PBEsol on r²SCAN+rVV10 geometries run on rutile-type TiO2 with 1 substitutional Y on the Ti sublattice and 1 interstitial Li per 16-formula-unit cell, most stable configuration found, cell and ions fully relaxed, P1 symmetry, ideal rutile axes (a ≤ b) (remark: not checked against measurements; the rutile cell can't hold a distortion that may lower it) finished: a-axis Born effective charge averaged over the O atoms = -2.88 e, mean Born effective charge Z*_bb of O = -2.93 e, ⟨Z*_cc⟩ of O = -3.56 e, a-axis Born effective charge averaged over the Li atoms = 1.14 e, mean Born effective charge Z*_bb of Li = 1.15 e, ⟨Z*_cc⟩ of Li = 1.03 e